Simulation summary

With harmonic transition-state theory on RPBE//rev-vdW-DF2, we obtain for SiI3CH3(a) → SiI2CH3(a) + I(a) on the Si-terminated (111) face of TiSi2, Strukturbericht C54 (remark: the reactant is unbound in this method, so this means little) a log₁₀ of the forward rate constant kf (s⁻¹) at 200 °C of 9.1, a log₁₀ of the forward rate constant kf (s⁻¹) at 300 °C of 9.7 and a log₁₀ of the forward rate constant kf (s⁻¹) at 400 °C of 10.2.